DFT results

formula; symmetry; system; functional; remark; result
ScPtGe(001); Pnma; 14.8 Å film; LDA; doubtful; density of states N(E) averaged over approximately E_F ± 0.2 eV 0.512 states/eV per atom
Ru4CuAl5; P4/m; -; HSE06; -; density of states N(E) averaged over approximately E_F ± 0.2 eV 0.210 states/eV per atom
Ba2IrO3(010); Immm; 4.0 Å film; PBEsol; -; density of states N(E) averaged over approximately E_F ± 0.2 eV 0.501 states/eV per atom
LaRhSb2; P4/nmm; -; PBEsol; -; "density of states N(E) averaged over approximately E_F ± 0.2 eV 0.701 states/eV per atom; polycrystalline shear modulus in the Voigt-Reuss-Hill approximation 38.87 GPa; Young's modulus (Voigt–Reuss–Hill average) 100.1 GPa; C11 127.5 GPa; C12 51.08 GPa; C13 64.14 GPa"
ordered WGe0.5Si1.5(010); Immm; 11.9 Å film; LDA; -; density of states N(E) averaged over approximately E_F ± 0.2 eV 0.512 states/eV per atom
Rb2TcCl2Br4(101); I4/mmm; 17.5 Å film; r²SCAN; -; density of states N(E) averaged over approximately E_F ± 0.2 eV 1.433 states/eV per atom
Ru2Ir3Zn(110); P4/mmm; 5.7 Å film; PBEsol; -; density of states N(E) averaged over approximately E_F ± 0.2 eV 1.160 states/eV per atom
TaFeSi(100); Pnma; 6.1 Å film; r²SCAN; -; "density of states N(E) averaged over approximately E_F ± 0.2 eV 0.684 states/eV per atom; near-E_F spin polarization 2.21 %; maximum spin magnetic moment on a single atom 2.863 μ_B"
ordered CoGa0.8Al0.2(110); P4/mmm; 8.0 Å film; r²SCAN; -; density of states N(E) averaged over approximately E_F ± 0.2 eV 0.623 states/eV per atom
MoPt4(100); I4/m; 9.3 Å film; r2SCAN+SOC; -; density of states N(E) averaged over approximately E_F ± 0.2 eV 0.861 states/eV per atom
Mg2YAs2(11-20); P-3m1; 10.7 Å film; BEEF-vdW; -; density of states N(E) averaged over approximately E_F ± 0.2 eV 0.473 states/eV per atom
Mo2RhNi; Pmmm; -; r²SCAN; -; "density of states N(E) averaged over approximately E_F ± 0.2 eV 0.735 states/eV per atom; mean Fermi velocity ⟨v_F⟩ 3.627 10⁵ m/s"